Calculated properties

* Ir5Cr (Cmmm, #65), with the lattice vectors of CrCu5: r2SCAN lowest optical phonon at the zone centre (negative if imaginary) 146.1 cm⁻¹